Simulation summary

reaction AlH(acac)* → Al(acac)* + H* on Al/Cu-terminated θ-CuAl2(101), acac: acetylacetonate by rev-vdW-DF2 → Al–H distance in the transition state, breaking bond 2.58 Å, absolute value of the transition-state imaginary frequency, frozen slab 121 cm^-1, net charge on the adsorbate at the saddle point (Bader partitioning) 0.22 e, ZPE correction to the forward barrier -0.02 eV